DFT results

Crystal & Space group & Theory & B0 [GPa] \\
\hline
Hf2Zr2C3N & R-3m & PET-MAD-S 1.6 (machine-learned potential) & 220 \\